## MoF₆/β-Si₃N₄(0001) adsorption system, bare surface, coverage 0.67 × 10¹⁴ cm⁻², molecular state
r2SCAN+rVV10 results
remark: partly dissociated, with a bond stretched by over 18%; the gap nearly closes, so it's sensitive to the cell and method; the surface is metastable, as it has a lower form; at best metastable, as a reacted form is lower in r2SCAN+rVV10
min. d(F–Si), adsorbate F to surface Si: 1.64 Å
largest change in d(Mo–F) from the free to the adsorbed molecule: 0.362 Å